Computed values

tetragonal SnIrCoTi (I-4m2, #119) by SevenNet-0 (machine-learned potential) (remark: doubtful: it relaxed to a cell whose proportions differ from the given one's by over 8%) → volume per atom 15.3 Å^3/atom
InGa2Ge (R-3m) by HSE06 → DOS within ~0.2 eV of E$_{F}$ 0.402 states/eV per atom, average Fermi velocity 11.13 10⁵ m/s
Cu2ScInW4O16 (C2) by PBEsol → volume per atom 11.4 Å^3/atom
monoclinic IrBa$_{3}$O$_{6}$ (C2/m, #12) by PBEsol+SOC (remark: not the ground state) → highest spin moment of any atom 1.173 Bohr magnetons, maximum on-site orbital magnetic moment (absolute value) 0.110 Bohr magnetons
NbPt2Cu (P4/mmm) by HSE06 → lowest zone-center optical phonon frequency (negative if imaginary) 68.99 cm⁻¹
Sc4RuAg3 (P4/mmm) by r2SCAN → DOS within ~0.2 eV of E$_{F}$ 0.669 states/eV per atom
orthorhombic Al$_{3}$NPAs (Imm2, #44) by PBEsol → polycrystalline transverse sound velocity 3.928 km/s, elastic-constant Debye temperature T$_{D}$ 506.8 K
cubic ordered Mg$_{0.5}$Cd$_{0.5}$Pd (Fm-3m, #225), with the lattice vectors of MgPd$_{2}$Cu by HSE06 → DOS within ~0.2 eV of E$_{F}$ 0.315 states/eV per atom, average Fermi velocity 9.636 10⁵ m/s
orthorhombic Na$_{2}$GeCl$_{4}$ (Cmmm, #65) by HSE06 → mass per unit volume 2.371 g cm⁻³, avg. NN distance r$_{NN}$ 2.724 Å, cell parameter a 8.069 Å, b-axis lattice constant 11.42 Å, lattice parameter c 3.960 Å, average distance d$_{avg}$ from Cl to the 4 nearest atoms 2.785 Å
trigonal TiSi$_{4}$TaC$_{6}$ (P3m1, #156), -1.2% (10-10) biaxial strain by N12 → E$_{strain}$ 4.732 meV/atom, average in-plane normal stress (+ tensile, − compressive) -5.731 GPa
orthorhombic AlGaNbTi (Pmmm, #47), -2% (100) biaxial strain by r2SCAN → cell parameter a 4.011 Å, b-axis lattice constant 3.924 Å, lattice parameter c 4.006 Å, mass per unit volume 6.255 g cm⁻³, avg. NN distance r$_{NN}$ 2.804 Å, shortest Al nearest-neighbour distance 2.804 Å
orthorhombic Zn$_{4}$HgSe$_{3}$Te$_{2}$ (Imm2, #44) by r2SCAN → volume per atom 26.2 Å^3/atom